{"compound": "MoCo3NiSi7", "space_group": "Pmm2", "method": "GGA-PBEsol", "density of states within about 0.4 eV of the Fermi energy [states/eV per atom]": 0.299}